DFT results

formula, system, functional, remark, onset of the O K-edge absorption (where the cross-section reaches 0.25 Mb) [eV], centroid of the O K-edge absorption (over 528 to 548 eV) [eV], peak energy of the O K-edge absorption (1st of 2 peaks) [eV], peak energy of the O K-edge absorption (2nd of 2 peaks) [eV]
amorphous InGaZnO4 of low density (5.53 g/cm³), "O atom (of a hydroxyl; neighbours Ga at 1.95 Å (which has 4 O), Ga at 2.17 Å (5 O), Zn at 2.20 Å (5 O); H at 0.976 Å; 0.98 Å from the defect) at interstitial H (charge +1; as a hydroxyl; nearest metals Ga at 2.4 Å, Ga at 2.6 Å, Zn at 2.6 Å, Zn at 2.9 Å and Ga at 3.0 Å), 1 eV broadening, energy scale calibrated to ZnO's measured peak", r²SCAN with half a core hole, such values missed their lab check; a learned potential made the glass, 534.59, 540.09, 537.0, 540.0